Computed values

Task: estimate the rev-vdW-DF2 result for gaseous Bi(iPr)3 (from the crystal with space group Pc, 2 formula units per primitive cell).
Answer: minimum harmonic wave number 43 cm-1

Q: What does rev-vdW-DF2 give for gaseous Al2(NEt2)2H4 (from the crystal, s.g. P21/c, 2 f.u./primitive cell)?
A: The minimum harmonic wave number is 8 cm-1.